First-principles data

r²SCAN gives NaAcS₂ [R3̄m] an ε_s of 13.3.
HSE predicts that Li₂CuBN₂ [P4₂/mnm] has an ε_s of 9.1.
r2SCAN+rVV10 predicts that NaICl₄ [I4/mcm] has an ε_s of 11.2.
r2SCAN+D4 gives Li2HgO2 [I4/mmm] an ε_s of 15.8.
r²SCAN predicts that Na2LiNb3O9 [P3c1] has an ε_s of 37.1.
r2SCAN+rVV10 predicts that PbSb2Te4 [R-3m] has an ε_s of 156.7.
r2SCAN+rVV10 gives BaHSeI [P6₃mc] an ε_s of 6.6.
r2SCAN+rVV10 gives KICl2 [P4/mmm] an ε_s of 9.3.
r2SCAN+rVV10 predicts that LiSnP [P6₃mc] has an ε_s of 20.2.
r2SCAN+rVV10 gives Cs2LiBiCl6 [Fm-3m] an ε_s of 12.3.
r²SCAN gives γ-KNO₃ an ε_s of 4.4. As measured, KNO3 (Pnma) has a static permittivity of 5 (293 K).
r2SCAN+rVV10 gives demicheleite-(Cl) (BiSCl) [Pnma] an ε_s of 35.7.
r²SCAN gives LiLaCdSb₂ [P3m1] an ε_s of 23.0.
r²SCAN predicts that Sr₂GaNbO₆ [I4/m] has an ε_s of 29.8.
r2SCAN+rVV10 predicts that ScMoO₄ [C2/m] has an ε_s of 103.1.
r²SCAN gives KCaBO3 [C2/m] an ε_s of 8.5.